1. 2-atom Ir nucleus on a substrate-free MoS2 monolayer with one S vacancy for every 16 top S sites, lowest-lying isomer found, unreacted with the support: HSE06+D3(BJ)//r2SCAN+rVV10 (remark: the same calculation in r2SCAN+rVV10 missed its lab check) E_b = (E_slab + n E_atom − E_cluster/slab)/n 4.90 eV